Computed values

tetragonal WSi$_2$ (tungsten disilicide) (I4/mmm), sodium impurity atoms dissolved, chemical potentials bounded by the elemental phases or spontaneous vacancy formation, competing compounds not considered | r²SCAN (remark: this method missed its lab check; may not be converged with the cell's size; this route is in doubt) | activation energy for Si-vacancy-mediated diffusion at equilibrium under W-rich conditions, referenced to the most stable site: 2.71 eV | Q (V_Si mechanism, equilibrium, Si-rich, from the most stable site): 3.17 eV
hexagonal TaSi$_2$ (tantalum disilicide) (P6$_2$22), gold impurity atoms dissolved, chemical potentials bounded by the elemental phases or spontaneous vacancy formation, competing compounds not considered | PBEsol on r²SCAN geometries (remark: the same calculation in r2SCAN missed its lab check) | activation energy for Si-vacancy-mediated diffusion at equilibrium under Ta-rich conditions, referenced to the most stable site: 2.30 eV | Q (V_Si mechanism, equilibrium, Si-rich, from the most stable site): 3.17 eV